First-principles data

1. α-cristobalite SiO2(101) surface with a single-silanol density of 4.9 nm⁻², reaction O-Co(C5H5)* + H2 → O-CoH* + CpH (co-reactant's ligand exchange; following O-H* + CoCp2 → O-Co(C5H5)* + CpH; the grafted Co is bonded to one O and one OH of the surface), 1.63 nm² surface cell: HSE06-D3(BJ)//r2SCAN+rVV10 (remark: r2SCAN+rVV10 missed its lab check on barriers; a spin crossing wasn't calculated; the reference surface isn't in its lowest form) surface reaction barrier from the adsorbed reactant, E_act 0.88 eV, reverse barrier from the adsorbed products 0.30 eV, maximum uphill energy along the full pathway through desorption, from any state to any later one 1.03 eV
2. Si(100)-(2×1), with one H on each dimer atom, reaction Si-H* + Ni(acac)2 → Si-Ni(acac)* + Hacac (ligand exchange on a hydrogen-ended surface), 1.18 nm² cell: rev-vdW-DF2//r2SCAN+rVV10 (remark: not checked against measurements; a structure isn't fully relaxed; crowded by its periodic images) surface reaction barrier from the adsorbed reactant, E_act 1.04 eV, transition state energy with respect to the isolated reactants 0.38 eV, reverse barrier from the adsorbed products 0.47 eV